DFT results

Crystal, Space group, System, Theory, Cell volume per atom [Å³ per atom]
Ag6AsPS6, R3, at 1.5 GPa, DFT-r2SCAN, 20.5